Formula	Symmetry	Case	Method	E_f [eV per atom]
Si2Se	Cmcm	-	r2SCAN+rVV10	-0.20
La1.5Dy0.5O3	Ia-3	substitutionally disordered alloy	r²SCAN	-3.72